Calculated properties

[LAK on r²SCAN geometries] non-crystalline Ga-Zn oxide of metal composition Ga:Zn = 1:5, Zn atom (bonded to 4 O; 3.26 Å from the defect) at interstitial H (charge +1; as a hydroxyl; nearest metals Zn at 2.5 Å, Zn at 2.5 Å, Ga at 2.7 Å, Zn at 2.9 Å and Zn at 3.3 Å) (remark: such values missed their lab check; a learned potential made the glass): quadrupole coupling C_Q of ⁶⁷Zn = 13.9 MHz
[optB88-vdW//rev-vdW-DF2] net reaction W(CH3)6(g) + 3H2(g) = W(s) + 6CH4(g) (remark: this method missed its lab check, putting depositions too far uphill): electronic reaction energy = -7.00 eV, reaction free energy with each gas at 1 bar (200 °C) = -7.85 eV, reaction free energy with each gas at 1 bar (300 °C) = -8.10 eV, reaction free energy with each gas at 1 bar (400 °C) = -8.34 eV
[r²SCAN on r²SCAN+rVV10 geometries] clean Cu(110), surface Cu atom (bonded to 11 Cu, and to Mo of the adsorbate; 1.1 Å below the adsorbate-free surface's top heavy atom) beside the adsorbed product of the step MoO2Cl2 → MoO2Cl* + Cl*, coverage 0.93 per nm² (remark: not fully relaxed in its magnetic state; the product may have lower forms): Bader charge of Cu (ground state) = -0.03 e, Bader charge of Cu (with the core hole, counting its charge) = 0.50 e
[r²SCAN] w-AlN, Ti-Si pair (Ti_Al–Si_Al), in its lowest form at each charge (remark: not checked against measurements): transition level above valence band (0/-1) = 4.84 eV, pressure coefficient of the transition level's height above the valence band (0/-1) = 13 meV/GPa, pressure coefficient of the transition level's depth below the conduction band (0/-1) = 29 meV/GPa